DFT results

Mn3Si [Pm-3n]; DFT (r2SCAN); compression modulus 81 GPa
MnCu2SiO4 [I-42m, No. 121]; r2SCAN+U; compression modulus 130 GPa
Ni13Ca7 [P-6m2, No. 187]; DFT (r2SCAN); compression modulus 92 GPa
OsTlO3 [R-3, No. 148]; r2SCAN+rVV10; compression modulus 47 GPa
BiCdAs [I2_12_12_1, No. 24]; r2SCAN+rVV10; compression modulus 36 GPa
NbWB2 [I41md]; DFT (r2SCAN); compression modulus 314 GPa
trigonal Mg3As2; r2SCAN+rVV10; compression modulus 60 GPa
VTlO3 [Pm-3m, No. 221]; DFT (r2SCAN); compression modulus 196 GPa
PbMg2O4 [Imma]; DFT (r2SCAN); compression modulus 136 GPa
Tc2LaBa2O6N [I4/mmm, No. 139]; DFT (r2SCAN); compression modulus 147 GPa
Ti3CrC4 [I4/mmm]; DFT (r2SCAN); compression modulus 254 GPa
FeTlO2 [P2_1, No. 4]; r2SCAN+U; compression modulus 33 GPa
ScZn2LiS4 [P-3m1, No. 164]; DFT (r2SCAN); compression modulus 63 GPa
Tc3Ti5Y8O28 [R-3m, No. 166]; r2SCAN+U; compression modulus 202 GPa
GaFe2Rb3O6 [P2_1, No. 4]; DFT (r2SCAN); compression modulus 59 GPa
Pd3B [Pnma, No. 62]; DFT (r2SCAN); compression modulus 192 GPa